| crystal | space group | method | result |
|---|---|---|---|
| monoclinic Al2As3Cd3GaSe3 | No. 8 | r2SCAN | average distance from Al to its 4 nearest neighbors 2.469 Å; average distance from Ga to its 4 nearest neighbors 2.481 Å |
| triclinic Al2GaInP2Sb2 | No. 1 | r2SCAN | average distance from Al to its 4 nearest neighbors 2.525 Å |
| monoclinic AlGaIn3P5 | No. 6 | PBEsol | average distance from Al to its 4 nearest neighbors 2.413 Å; average distance from Ga to its 4 nearest neighbors 2.414 Å |
| monoclinic AlGa6InS4Se4 | No. 8 | rev-vdW-DF2 | average distance from Al to its 4 nearest neighbors 2.369 Å; average distance from In to its 4 nearest neighbors 2.563 Å |
| Sr3Au6Zn3Al2Ga | F222 | r2SCAN | average distance from Al to its 4 nearest neighbors 2.585 Å |
| monoclinic Al3InN8Si2Zn2 | No. 5 | HSE06 | average distance from Al to its 4 nearest neighbors 1.900 Å; average distance from In to its 4 nearest neighbors 2.098 Å |
| triclinic AlGa3Mg2S4Se4 | No. 1 | HSE06 | average distance from Al to its 4 nearest neighbors 2.327 Å |
| monoclinic AlBi3Cd3Ga2Te3 | No. 8 | r2SCAN | average distance from Al to its 4 nearest neighbors 2.744 Å; average distance from Ga to its 4 nearest neighbors 2.742 Å |
| orthorhombic Al2As2GaInP2 | No. 25 | HSE06 | average distance from Al to its 4 nearest neighbors 2.421 Å |
| monoclinic Al3As5Ga2InP | No. 8 | r2SCAN | average distance from Al to its 4 nearest neighbors 2.452 Å; average distance from Ga to its 4 nearest neighbors 2.456 Å |
| monoclinic AlGa2InP3Sb | No. 6 | r2SCAN | average distance from Al to its 4 nearest neighbors 2.471 Å; average distance from Ga to its 4 nearest neighbors 2.485 Å |
| triclinic AlGaMgS2Se2 | No. 1 | HSE06 | average distance from Al to its 4 nearest neighbors 2.326 Å |
| monoclinic AlAs2Ga8InP8 | No. 5 | r2SCAN | average distance from Al to its 4 nearest neighbors 2.365 Å; average distance from In to its 4 nearest neighbors 2.519 Å |
| monoclinic AlAs2Ga3InP3 | No. 8 | HSE06 | average distance from Al to its 4 nearest neighbors 2.430 Å; average distance from Ga to its 4 nearest neighbors 2.413 Å |
| monoclinic AlBGaIn3P6 | No. 8 | HSE06 | average distance from Al to its 4 nearest neighbors 2.330 Å; average distance from In to its 4 nearest neighbors 2.530 Å |
| orthorhombic Al2GaPt3Zr3 | No. 38 | PBEsol | average distance from Al to its 4 nearest neighbors 2.601 Å |
| triclinic Al3As2GaPSb | No. 1 | HSE06 | average distance from Al to its 4 nearest neighbors 2.488 Å |
| monoclinic Ag2AlGaSe4 | No. 7 | HSE06 | average distance from Al to its 4 nearest neighbors 2.402 Å; average distance from Ga to its 4 nearest neighbors 2.424 Å |